First-principles data

We ran HSE06 on an In substitutional on Mo in 3R-MoS2 (remark: a charge may not be stable; not checked against measurements) and found that its minimum stable charge q_min is -3 e.
We ran DD-RSH-CAM on an Er substitutional on La in hexagonal La2O3 (remark: a further charge may be stable) and found that its minimum stable charge q_min is -1 e.
When an interstitial Si atom in h-BN (P6_3/mmc, #194) is calculated with HSE06 (remark: a lower state may be missing; a charge may not be stable; this method missed its lab check), the minimum stable charge q_min is -3 e.
When an Au substitutional on Si in beta-Si3N4 is calculated with DD-RSH-CAM, the minimum stable charge q_min is -3 e.
We ran DD-RSH-CAM on a Zn substitutional on C in 3C-SiC (F-43m, #216) (remark: a further charge may be stable; a charge may not be stable) and found that its minimum stable charge q_min is -1 e.
When a Ce substitutional on W in 2H-WS2 (P6_3/mmc, #194) is calculated with DD-RSH-CAM (remark: not checked against measurements), the minimum stable charge q_min is -2 e.
When an interstitial Al atom in wurtzite CdS (P6_3mc, #186) is calculated with HSE06 (remark: a further charge may be stable; a lower state may be missing; this method missed its lab check), the minimum stable charge q_min is 0.00 e.
We ran r2SCAN with HSE06 band edges on a Se substitutional on O in monoclinic HfO2 (P2_1/c, #14) (4e site, 3 Hf + 1 O neighbors, mean distance 2.19 Å) (remark: a further charge may be stable; a charge may not be stable) and found that its minimum stable charge q_min is -2 e.
We ran r2SCAN with HSE06 band edges on a Re substitutional on Mg in Mg1 O1 and found that its minimum stable charge q_min is -1 e.